1. cubic InAg<sub>3</sub> (Pm-3m, #221), in the Cd<sub>3</sub>In lattice: DFT (PBEsol) lowest zone-centre optic mode frequency (negative when imaginary) 38.22 cm^-1
2. TlAlP2 (R3m): PBE+D4 lowest zone-centre optic mode frequency (negative when imaginary) 61.24 cm^-1
3. chalcopyrite MgSiN2 (I-42d): DFT (PBE) lowest zone-centre optic mode frequency (negative when imaginary) 290.5 cm^-1, direction-averaged optical dielectric constant 4.451, zero-frequency electronic refractive index (directional average) 2.110, birefringence (n<sub>e</sub> − n<sub>o</sub>) 0.073
4. cubic Na<sub>2</sub>O (Pn-3m, #224): DFT (PBEsol) lowest zone-centre optic mode frequency (negative when imaginary) -30.51 cm^-1